Simulation summary

According to DFT (LDA), the Na_Hg⁰ defect in sodium mercury selenide NaHgSe in C2/m (pure-element reservoirs, 24-atom supercell) (remark: doubtful: it includes the strain energy of another functional's geometry) has a formation energy of -0.19 eV.
According to DFT (PBEsol), the Ta-Nb-W compound TaNb3W4 in I4mm has a density of states within about 0.4 eV of the Fermi level of 0.656 states/eV per atom and an energy of mixing from NbW and TaW in the P4/nmm structure of -0.181 meV/atom.
At the DFT (PBEsol) level, the hafnium cobalt nitride Hf2CoN2 in I4/mmm shows an elastic constant C33 of 553.2 GPa, an elastic constant C44 of 116.5 GPa, a Poisson's ratio (Hill average) of 0.251, a longitudinal speed of sound in a polycrystal of 6.088 km/s, a transverse speed of sound in a polycrystal of 3.509 km/s and an elastic Debye temperature of 515.3 K.
According to DFT (r2SCAN), the (010) surface of calcium gallium germanide Ca3Ga2Ge2 in Immm (8.9 Å thick film) has a mean distance to the nearest neighbour of 2.716 Å, a distance between the film's outermost nuclei of 6.809 Å and a shortest distance between two atoms of 2.430 Å.
According to SCAN+rVV10, Ti6C3S2 in C2/m has a density of states within about 0.4 eV of the Fermi level of 0.486 states/eV per atom.
At the hybrid DFT (HSE06) level, the (001) surface of Rh-Ni compound Rh4Ni in Immm (13.2 Å thick film) shows a calculated band gap of 0.00 eV.
At the r2SCAN+D3(BJ) level, the (10-10) surface of YRh2Sn in P63/mmc (11.5 Å film) shows a surface energy of 2.03 J/m².
At the DFT (LDA) level, InGaSSe in Pmn21 shows a calculated band gap of 1.02 eV.
At the DFT (r2SCAN) level, the (100) surface of BaMg2AgGa in I4mm (9.3 Å film) shows a work function of 3.04 eV.
According to DFT (PBEsol), the Si_Al defect (next to 9 Al and 3 Co) in Co-Cu-Al compound CoCu2Al2 in R3m (1 out of 14) (remark: doubtful) has a net spin moment of the cell of 4.789 μB.
According to DFT (PBEsol), Cu substituting for Ag (next to 12 Ag) in Ag2Al in P4/nmm (1 in 16) has a substitution energy of 0.36 eV.
At the DFT (PBEsol) level, CrAs2 in C2/m shows a density of states within about 0.2 eV of the Fermi level of 0.460 states/eV per atom.
At the DFT (PBEsol) level, the Rh_Zr⁰ defect in Zr-Rh-Al compound ZrRhAl5 in P4/mmm (supercell of 28 atoms) shows a density of states within about 0.4 eV of the Fermi level of 0.313 states/eV per atom.
According to rVV10, a sheet of WMoSe2Te2 in Cm (2 layers) (remark: doubtful) has an electron affinity of 4.04 eV.
At the r2SCAN+rVV10 level, the Vac_P⁰ defect (site 1 of 4) in tantalum niobium phosphide Ta3NbP4 in Pmm2 (supercell of 32 atoms) shows a density of states within about 0.4 eV of the Fermi level of 0.274 states/eV per atom.
According to hybrid DFT (HSE06), the Sr-Au-Zn-Al compound Sr2Au3Zn4Al in C222 has a density of states within about 0.4 eV of the Fermi level of 0.382 states/eV per atom.